compound & symmetry & theory & energy of formation [eV/atom] \\
\hline
monoclinic AlTi$_{3}$O$_{6}$ & Cc & r²SCAN & -3.15 \\
monoclinic MnFe$_{3}$Al & P2$_{1}$/c & r²SCAN & -0.09 \\